DFT results

- AgCd₂AlTe₄ (silver cadmium aluminum telluride) (I-42m, no. 121), (102) surface plane: r2SCAN+rVV10 ionization potential 5.46 eV
- Ba₂MnO₄ (barium manganese oxide) (I4/mmm, no. 139): r2SCAN+U largest atomic moment 2.62 μB, magnetisation 0.00 T, lead of parallel spins over the best other order -27 meV per magnetic atom
- Mo₅₄N (molybdenum nitride) (P-4m2, no. 115), spin-paired calculation: r2SCAN formation energy 0.03 eV/atom
- Zr3C2Bi (P63/mmc): r2SCAN volume 16.8 Å³/atom
- Cd2Zn2TeSe3 (C2): HSE06 with spin-orbit coupling calculated band gap 1.61 eV
- ordered Mg₀.₅Zn₀.₅S (P-4m2, no. 115), (112) surface plane: the study of adsorption in HSE06 (starting from r2SCAN's structures) adsorption energy of CO by HSE06 -0.43 eV
- WSi35C36 (P3m1): r2SCAN formation energy -0.23 eV/atom
- Dy5SiS5 (Cm): r2SCAN density 6.37 g/cm³, energy above competing phases 52 meV/atom, states at Fermi level 0.20 per eV per atom
- Y₄Ag₃In intermetallic (R-3m, no. 166), neutral vacancy on the Y sublattice: r2SCAN change of the net moment by a vacancy 0.00 μB
- ScHf₇O₁₆ (scandium hafnium oxide) (Fm-3m, no. 225): r2SCAN0 magnetic moment 0.04 μB/atom
- LaTmO₃ (lanthanum thulium oxide) (Pnma, no. 62): r2SCAN formation energy -3.85 eV/atom
- Ni₂TiGe (nickel titanium germanide) (Fm-3m, no. 225): r2SCAN density 7.98 g/cm³, energy above competing phases 91 meV/atom, cohesive energy 4.97 eV/atom, states at Fermi level 0.53 per eV per atom
- Bi₄As₃Se (Pm, no. 6), (110) surface plane: r2SCAN+rVV10 surface energy 0.44 J/m2
- 4H-GaSe: r2SCAN+rVV10 magnetic moment 0.00 μB/atom
- anti-Th3P4-type Bi₃La₄, (211) surface plane: r2SCAN adsorption energy of whole H2 in r2SCAN -0.21 eV
- Ta₃Co₅ intermetallic (R-3m, no. 166): r2SCAN formation energy -0.09 eV/atom